Crystal, Space group, Theory, Result
orthorhombic Co2PdPt intermetallic, Cmmm, r2SCAN + spin-orbit coupling, MCA constant 2.28 MJ/m³; E_MCA 0.38 meV per magnetic atom; anisotropy field 5.4 T; magnetic hardness parameter κ 1.58; theoretical maximum energy product 227 kJ/m³
orthorhombic Ca2NiRh2 intermetallic, Immm, r2SCAN + spin-orbit coupling, MCA constant 0.035 MJ/m³; E_MCA 0.011 meV per magnetic atom
Sc3Mn2Co7, R-3m, r2SCAN + spin-orbit coupling, MCA constant 0.027 MJ/m³; E_MCA 0.0031 meV per magnetic atom
tetragonal Ti2V2Co intermetallic, I4/mmm, r2SCAN + spin-orbit coupling, MCA constant -0.037 MJ/m³; E_MCA -0.016 meV per magnetic atom
Ti3WCo2, P4/mmm, r2SCAN + spin-orbit coupling, MCA constant -0.38 MJ/m³; E_MCA -0.10 meV per magnetic atom
tetragonal cesium calcium chromium hydride (CsCa2Cr2H11), I4/mmm, r2SCAN + spin-orbit coupling, MCA constant -0.034 MJ/m³; E_MCA -0.022 meV per magnetic atom
Mg2FeRuGe2, Ibam, r2SCAN + spin-orbit coupling, MCA constant 0.022 MJ/m³; E_MCA 0.014 meV per magnetic atom
orthorhombic ZrCrMn intermetallic, Imma, r2SCAN + spin-orbit coupling, MCA constant 0.61 MJ/m³; E_MCA 0.095 meV per magnetic atom
orthorhombic C12H12GdNaO12, C2221, r2SCAN + spin-orbit coupling, MCA constant 0.015 MJ/m³; E_MCA 0.036 meV per magnetic atom
orthorhombic Fe5NiRh6 intermetallic, Cmmm, r2SCAN + spin-orbit coupling, MCA constant 0.18 MJ/m³; E_MCA 0.030 meV per magnetic atom; anisotropy field 0.26 T; magnetic hardness parameter κ 0.27; theoretical maximum energy product 306 kJ/m³
trigonal lithium titanium telluride (LiTiTe2), P-3m1, r2SCAN + spin-orbit coupling, MCA constant 0.21 MJ/m³; E_MCA 0.12 meV per magnetic atom
PbFCl-type europium fluorobromide, -, r2SCAN + spin-orbit coupling, MCA constant 0.55 MJ/m³; E_MCA 0.22 meV per magnetic atom
trigonal magnesium indium molybdenum fluoride (MgInMoF6), P-31c, r2SCAN + spin-orbit coupling, MCA constant 0.86 MJ/m³; E_MCA 0.81 meV per magnetic atom; anisotropy field 9.4 T; magnetic hardness parameter κ 4.51; theoretical maximum energy product 11 kJ/m³
inverse weberite MnGaF5·2H2O, -, r2SCAN + spin-orbit coupling, MCA constant 0.017 MJ/m³; E_MCA 0.014 meV per magnetic atom
rhombohedral iron telluride (Fe3Te4), R-3, r2SCAN + spin-orbit coupling, MCA constant 0.29 MJ/m³; E_MCA 0.099 meV per magnetic atom; anisotropy field 1.4 T; magnetic hardness parameter κ 1.18; theoretical maximum energy product 52 kJ/m³
monoclinic Co2Ni2Rh intermetallic, C2/m, r2SCAN + spin-orbit coupling, MCA constant 0.34 MJ/m³; E_MCA 0.031 meV per magnetic atom; anisotropy field 0.67 T; magnetic hardness parameter κ 0.51; theoretical maximum energy product 327 kJ/m³
rhombohedral ScZr2Fe9 intermetallic, R-3m, r2SCAN + spin-orbit coupling, MCA constant -0.56 MJ/m³; E_MCA -0.067 meV per magnetic atom
tetragonal scandium cobalt phosphide (ScCo2P2), I4/mmm, r2SCAN + spin-orbit coupling, MCA constant 0.11 MJ/m³; E_MCA 0.022 meV per magnetic atom
MnTl2SnPo4, I-42m, r2SCAN + spin-orbit coupling, MCA constant 0.60 MJ/m³; E_MCA 1.0 meV per magnetic atom
tetragonal MgTi2MnIr2Ga2, P-4m2, r2SCAN + spin-orbit coupling, MCA constant -0.12 MJ/m³; E_MCA -0.086 meV per magnetic atom
tetragonal Ni6Cu2Al intermetallic, P42/mnm, r2SCAN + spin-orbit coupling, MCA constant -0.015 MJ/m³; E_MCA -0.0015 meV per magnetic atom
MnPtGa, P-62m, r2SCAN + spin-orbit coupling, MCA constant 2.18 MJ/m³; E_MCA 0.62 meV per magnetic atom; anisotropy field 5.3 T; magnetic hardness parameter κ 1.59; theoretical maximum energy product 216 kJ/m³
tetragonal ZrNbMn2 intermetallic, I4/mmm, r2SCAN + spin-orbit coupling, MCA constant -0.26 MJ/m³; E_MCA -0.056 meV per magnetic atom
orthorhombic MnNiPdPt intermetallic, Pmmm, r2SCAN + spin-orbit coupling, MCA constant 0.22 MJ/m³; E_MCA 0.038 meV per magnetic atom